{"compound": "TiGeSi2N4O2", "space_group": "P1", "method": "r2SCAN+D3(BJ)-ATM", "ΔE_f [eV per atom]": -1.6}